First-principles data

Within ωB97M-V//ωB97X-D3(BJ), an intermediate of the gas-phase ligand exchange Rh(C2H4)2(acac) + Al(CH3)3 → Rh(C2H4)2(CH3) + Al(acac)(CH3)2 (singlet, with both the old and the new bonds; acac: acetylacetonate) (remark: not checked against measurements) is found to have an enthalpy at 298 K with respect to the infinitely separated reactants of -71.9 kJ mol⁻¹.
an intermediate of the gas-phase reaction MoOF4 + HOSiH2OSiH2OH → MoO(OSiH2OSiH2OH)F3 + HF (singlet, whose only reacting bonds are the old H-O and the new H-F, off the path; path: proton relay through the neighboring OH; second reactant: a molecular model of a pair of neighbouring silanols; surface modeled: silica) was studied in ωB97M-V//ωB97X-D3(BJ) (remark: not checked against measurements), where its enthalpy at 298 K with respect to the infinitely separated reactants equals -84.6 kJ mol⁻¹.